{"formula": "hydroxylated wurtzite ZnO(0001) (5.6 bridging OH nm⁻²)", "case": "reaction O-H* + Ga(NMe2)3 → O-Ga(NMe2)2* + HNMe2 (first ligand exchange), 1.08 nm² surface cell", "xc": "HSE06-D3(BJ)//r²SCAN+rVV10", "remark": "r2SCAN+rVV10 missed its lab check on barriers; a higher saddle may lie on the way; the polar slab has an unscreened field", "forward reaction barrier from the adsorbed state [eV]": 0.71, "saddle-point energy relative to the separated reactants [eV]": -1.99, "reverse activation energy from the adsorbed products [eV]": 1.22, "overall barrier height, largest energy difference between any state and a later, higher one, counting desorption [eV]": 0.88}
{"formula": "Si(111), with one H on each top Si atom", "case": "etch step (*Si)GeF3 + H2O(g) → *SiH + GeF3(OH)(g) (H2O breaking the last Ge-Si back bond), 1.15 nm² cell", "xc": "RPBE//r²SCAN+rVV10", "remark": "r2SCAN+rVV10 missed its lab check on barriers", "ΔE‡ relative to the adsorbed reactants [eV]": 2.25, "relative TS energy (separated reactants = 0) [eV]": 2.36, "reverse activation energy relative to the adsorbed products [eV]": 1.95, "overall activation barrier including desorption (largest uphill energy difference from any state to a later one) [eV]": 2.36}
{"formula": "GaAs(100)-(2×2), ending in As dimers with one H each", "case": "etch step *AsH + HF(g) → F (on 2 Ga) + *AsH-H (HF splitting its H-F bond), 1.28 nm² surface cell", "xc": "RPBE//r²SCAN+rVV10", "remark": "not checked against measurements", "intrinsic barrier from the adsorbed state [eV]": 0.98, "transition-state energy vs. reactants at infinite separation [eV]": 0.92, "barrier height for the reverse reaction [eV]": 1.01}
{"formula": "AlN(0001), with NH2 on three in four of the top Al atoms and NH3 on the rest, carrying the product of Ru(tmm)(CO)3 → Ru(tmm)(CO)2* + CO", "case": "reaction Ru(tmm)(CO)2* + H2 → RuH(CO)2(tmm·H)* (and then RuC6H8O2 leaves to the gas), 1.00 nm² cell", "xc": "rev-vdW-DF2//r²SCAN+rVV10", "remark": "not checked against measurements; the polar slab has an unscreened field; the precursor's own reaction is doubtful; the saddle may be that of another motion", "transition-state energy relative to the adsorbed state [eV]": 0.78, "E_TS − E(separated reactants) [eV]": 0.69}
{"formula": "amorphous Al2O3 surface bearing 7.2 OH groups per nm²", "case": "reaction CH3S* + H2 → MeSH + H* at a full inhibitor layer of methanethiol (bound by MeSH + OH* → CH3S* + H2O; 4.5 per nm²), 1.11 nm² supercell", "xc": "optB88-vdW//r²SCAN+rVV10", "remark": "r2SCAN+rVV10 missed its lab check on layers' densities and losses; one patch of a glass that a learned potential made; the slab has a lower form", "transition-state energy relative to the adsorbed state [eV]": 1.63, "E_TS − E(separated reactants) [eV]": 1.50, "reaction energy with the products still adsorbed, referenced to the separated reactants [eV]": 0.54, "reaction energy including product desorption, relative to the separated reactants [eV]": 1.26, "E_des of the gaseous product [eV]": 0.72}
{"formula": "pristine Ru(0001) surface", "case": "reaction MoO2Cl2 → MoOCl2* + O* (dissociative adsorption), 1.01 nm² surface cell", "xc": "rev-vdW-DF2//r²SCAN+rVV10", "remark": "r2SCAN+rVV10 missed its lab check on barriers; a higher saddle may lie on the way; the saddle covers only a later part of the step; the saddle may be that of another motion", "forward reaction barrier from the adsorbed state [eV]": 0.60, "saddle-point energy relative to the separated reactants [eV]": -2.53}
{"formula": "alpha-cristobalite SiO2(101) with 4.9 surface OCH3 sites/nm²", "case": "reaction SiMe3(NMe2) → SiMe3* + NMe2* (opening one of the surface's Si-O bonds; SiMe3(NMe2) = (dimethylamino)trimethylsilane), 1.63 nm² supercell", "xc": "r²SCAN+rVV10", "remark": "this method missed its lab check on barriers; a lower path may exist; a lower, reacted state exists", "transition-state energy relative to the adsorbed state [eV]": 3.05}
{"formula": "pristine Mo(110)", "case": "reaction C6H13* + H2 → C6H14 + H* at a full inhibitor layer of hexanethiol (bound by HexSH → C6H13* + S* + ½ H2; 2.6 per nm²), 1.54 nm² supercell", "xc": "optB88-vdW//r²SCAN+rVV10", "remark": "r2SCAN+rVV10 missed its lab check on layers' densities and losses", "transition-state energy relative to the adsorbed state [eV]": 0.32, "E_TS − E(separated reactants) [eV]": 0.20, "largest step barrier relative to a minimum on the path [eV]": 0.97, "reaction energy with the products still adsorbed, referenced to the separated reactants [eV]": -0.86, "reaction energy including product desorption, relative to the separated reactants [eV]": -0.02, "E_des of the gaseous product [eV]": 0.84}
{"formula": "otherwise H-terminated 4H-SiC(0001) with bilayer steps", "case": "reaction SiF4(g) → SiF3* + F* (dissociative adsorption; SiF3 goes to the C atom and F to the Si atom) at an atom of a step's edge and a top atom bonded to it (bare C and bare Si), 2.62 nm² surface cell", "xc": "RPBE//r²SCAN+rVV10", "remark": "r2SCAN+rVV10 missed its lab check on barriers", "forward reaction barrier from the adsorbed state [eV]": 0.30, "saddle-point energy relative to the separated reactants [eV]": 0.46, "reverse activation barrier E_a(rev) [eV]": 1.99, "overall barrier height, largest energy difference between any state and a later, higher one [eV]": 0.46}
{"formula": "H-terminated Ge(110) except at the reaction site", "case": "reaction BH3(g) → BH2* + H* (dissociative adsorption) at two bonded surface atoms (bare Ge and bare Ge), 1.36 nm² surface cell", "xc": "HSE06-D3(BJ)//r²SCAN+rVV10", "remark": "r2SCAN+rVV10 missed its lab check on barriers", "activation energy from the start of the reaction path [eV]": 0.21, "saddle-point energy relative to the separated reactants [eV]": -0.92, "reverse activation barrier E_a(rev) [eV]": 0.52}
{"formula": "otherwise clean Si0.75Ge0.25(001)-2×1", "case": "reaction H* + H* → H2(g) (recombinative desorption) at neighbouring atoms of two dimers in one row (Si-H and Si-H), 2.41 nm² cell", "xc": "HSE06-D3(BJ)//r²SCAN+rVV10", "remark": "r2SCAN+rVV10 missed its lab check on barriers; one random arrangement of the alloy", "E_act [eV]": 1.94, "reverse activation energy from the adsorbed products [eV]": 0.33}
{"formula": "Ir(111) with 3.9×10¹⁴ O/cm² on its terrace", "case": "etch step *IrO + *O → IrO2(g) (the Ir is an adatom, and takes O from the terrace), 1.02 nm² surface cell", "xc": "RPBE//r²SCAN+rVV10", "remark": "not checked against measurements; a higher saddle may lie on the way", "E_act [eV]": 0.73, "reverse activation energy from the adsorbed products [eV]": 0.47}